DFT results

| formula | symmetry | functional | remark | result |
|---|---|---|---|---|
| CuCd2I5 | Cmcm | r2SCAN+rVV10 | or more | largest principal effective mass of holes 50 m0 |
| PbIn2Se4 | Cccm | r2SCAN+rVV10 | - | largest principal effective mass of holes 2.33 m0; splitting between the top two valence bands at the VBM 0.04 eV; minimum energy separation to the next conduction band for states near the CBM 0.40 eV; minimum splitting between the top two valence bands near the VBM 0.00 eV; magnitude of the exchange splitting of the conduction band edge 0.00 eV; magnitude of the exchange splitting of the valence band edge 0.00 eV |
| CaGeO3 | Imma | r2SCAN | - | largest principal effective mass of holes 46.125 m0; splitting between the top two valence bands at the VBM 1.12 eV |
| CoSBr | Pmmn | r2SCAN+rVV10 | - | largest principal effective mass of holes 7.20 m0; splitting between the top two valence bands at the VBM 0.39 eV; minimum energy separation to the next conduction band for states near the CBM 0.00 eV; minimum splitting between the top two valence bands near the VBM 0.21 eV; avg. intralayer electron eff. mass 0.49 m0 |
| orthorhombic HgCuSeI | Pna2₁, No. 33 | r2SCAN+rVV10 | - | largest principal effective mass of holes 2.53 m0; splitting between the top two valence bands at the VBM 0.12 eV; minimum energy separation to the next conduction band for states near the CBM 0.83 eV; minimum splitting between the top two valence bands near the VBM 0.04 eV |
| rhombohedral CrTlS₂ | R3m, No. 160 | r2SCAN+rVV10 | - | largest principal effective mass of holes 1.40 m0; splitting between the top two valence bands at the VBM 0.86 eV; minimum energy separation to the next conduction band for states near the CBM 1.42 eV; minimum splitting between the top two valence bands near the VBM 0.73 eV |
| triclinic Ga₂SiO₅ | P1̄, No. 2 | r2SCAN | - | largest principal effective mass of holes 5.62 m0; splitting between the top two valence bands at the VBM 0.28 eV; minimum energy separation to the next conduction band for states near the CBM 1.78 eV; minimum splitting between the top two valence bands near the VBM 0.02 eV; magnitude of the exchange splitting of the conduction band edge 0.00 eV; magnitude of the exchange splitting of the valence band edge 0.00 eV |
| CdMn2Br6 | P-31m | r2SCAN+U+rVV10 | or more | largest principal effective mass of holes 50 m0 |